Calculated properties

Rb2AuH5 [I4mm, No. 107] was studied in PBEsol+D3, where its shear modulus (Hill average) equals 7.08 GPa, its Young's modulus (Hill average) equals 18.50 GPa, its elastic constant C11 equals 23.94 GPa, its elastic constant C12 equals 12.90 GPa and its elastic constant C13 equals 11.58 GPa. ordered MgHf0.5Ti0.5O3 [R3, No. 146] was studied in MACE-MPA-0 (machine-learned potential), where its volume equals 11.2 Å³ per atom. Ti3WN2 [Imm2, No. 44] was studied in PET-OMat-S (machine-learned potential), where its bulk modulus equals 195 GPa. ordered Sn0.25Ge0.5Si0.25O2 [Immm, No. 71] was studied in DFT-PBEsol, where its static permittivity equals 27.0. Within DFT (LDA), ScAgCuMg [F-43m] (remark: doubtful: it includes the strain energy of another functional's geometry) is found to have an energy of formation of -0.24 eV per atom. ordered Ga0.4Al0.6As [Cm, No. 8] (uniaxially strained by -2.4% along [100], zero transverse strain) was studied in DFT (r2SCAN), where its energy relative to the unstrained cell equals 6.394 meV/atom and its uniaxial stress, positive in tension equals -3.793 GPa. Within hybrid DFT (HSE06), Ag2PbBr4 [C2/m, No. 12] (+0.75% (010) biaxial strain) (remark: without LO-TO splitting) is found to have a top optical phonon of 151 cm⁻¹. RhCu3 [I4/mmm, No. 139] was studied in DFT-PBEsol, where its resistivity from phonons at 300 K (in the basal plane) equals 20.42 μΩ cm, its resistivity from phonons at 300 K (along c) equals 32.16 μΩ cm, its electron-phonon coupling constant λ equals 0.173 and its electrons' mean free path at 300 K equals 9.350 nm.